At the PBEsol level, Cu3S3SeV in R3m shows a harmonic average of the effective mass of holes over crystal directions of 0.628 m_e and an energy relative to the composition-weighted average of Cu3VSe4 and Cu3VS4 in their P-43m forms of -2.589 meV atom⁻¹.
At the PBEsol level, IrLu4O12Sc2 in P1 (remark: doubtful: the gap is so narrow that the bands may be inverted) shows a harmonic average of the effective mass of holes over crystal directions of 2.583 m_e.
According to rVV10, a 2D sheet of GeS2Se2Sn in P21/m (3 layers) (remark: doubtful: the gap is so narrow that the bands may be inverted) has a harmonic average of the effective mass of holes over crystal directions of 0.465 m_e.
According to r2SCAN, Bi2HfO5SSr in P1 (remark: doubtful) has a harmonic average of the effective mass of holes over crystal directions of 0.917 m_e.
According to HLE16, LiLuNiGe in F-43m (remark: doubtful: the gap is so narrow that the bands may be inverted) has a harmonic average of the effective mass of holes over crystal directions of 0.206 m_e.
According to r2SCAN, LaInZnTeSe2 in Pm has a harmonic average of the effective mass of holes over crystal directions of 0.612 m_e, a polycrystalline shear modulus in the Voigt-Reuss-Hill approximation of 13.09 GPa, a VRH Young's modulus of 32.48 GPa, an energy relative to the composition-weighted average of LaInZnTe3 and LaInZnSe3 in their P21/m forms of -0.290 meV atom⁻¹, a Poisson's ratio ν_H in the Hill approximation of 0.241 and an aggregate compressional wave velocity V_P of 2.724 km/s.
According to r2SCAN, RbNbO3 in R3m (remark: doubtful) has a harmonic average of the effective mass of holes over crystal directions of 1.778 m_e.
According to r2SCAN+D4, Bi2Sb2SeTe5 in P2/m has a harmonic average of the effective mass of holes over crystal directions of 0.144 m_e, a median energy of optical excitations of 2.110 eV and an energy relative to the composition-weighted average of Sb4SeTe5 and Bi4SeTe5 in their P2/m forms of 4.921 meV atom⁻¹.
At the TASK level, a 2D sheet of Hf3PtS8 in P2/m (2 layers) shows a harmonic average of the effective mass of holes over crystal directions of 0.599 m_e.
According to r2SCAN, F3InTl in C2/m has a harmonic average of the effective mass of holes over crystal directions of 1.744 m_e.
At the MGGAC level, BBrO3Sn2 in P321 shows a harmonic average of the effective mass of holes over crystal directions of 0.990 m_e.
According to PBEsol, Mg5S3SeTe in Cm has a harmonic average of the effective mass of holes over crystal directions of 0.817 m_e and an energy relative to the composition-weighted average of Mg5Se4Te and Mg5S4Te in their I4/m forms of 3.995 meV atom⁻¹.